Crystal & Space group & System & Method & Remark & Surface energy [J/m²] \\
\hline
Ruddlesden-Popper Rb₃Cd₂Cl₇ & - & (1 0 0)-oriented surface, 7.8 Å slab & PBEsol & - & 0.2 \\
Sc₆RuGa₂ & P6̄2m & (101̄0)-oriented surface, 13.2 Å slab & PBEsol & - & 1.4 \\
Y₄RuCu₃ & P4/mmm & (1 1 0)-oriented surface, 4.8 Å slab & BEEF-vdW & doubtful: it includes the strain energy of another functional's geometry & 1.1 \\
Sc₃Ir₂Co & Cmmm & (0 1 0)-oriented surface, 6.7 Å slab & HSE06 & doubtful: it includes the strain energy of another functional's geometry & 1.9 \\